r2SCAN meta-GGA run on trinickel silicide (Ni3Si) in Pm-3m, nickel vacancy (V_Ni) (remark: this method missed its lab check on diffusion in compounds; uses lower magnetic states in which it wasn't relaxed) finished: effective formation energy at 300 °C and exact stoichiometry = 1.47 eV
ωB97M-V//ωB97X-D3(BJ) run on BH2(OH)⁺ → BH(OH)⁺ + H (gas phase) (remark: not checked against measurements) finished: E_diss at 0 K = 0.34 eV
optB88-vdW//rev-vdW-DF2 run on reaction cyclo[CH(SiI)CHCHCHCH]* → (Cp)* + SiI* on Si-terminated NiSi2(111) (remark: the same calculation in rev-vdW-DF2 missed its lab check) finished: activation energy from the adsorbed reactant = 0.44 eV
HSE06 on r2SCAN geometries run on a-In–Ga–Zn–O with cation ratio In:Ga:Zn = 5:1:6, In atom (bonded to 6 O; to 5 O without the defect; 2.94 Å from the defect) at an O vacancy holding two H (charge +2; as one H on metal and a hydroxyl; the missing O was bonded to 3 In; nearest metals In at 2.0 Å, In at 2.3 Å, In at 2.6 Å, In at 2.9 Å and In at 3.3 Å) (remark: such values missed their lab check, which had only other elements; a learned potential made the glass) finished: C_Q (e²qQ/h) of ¹¹⁵In = -209 MHz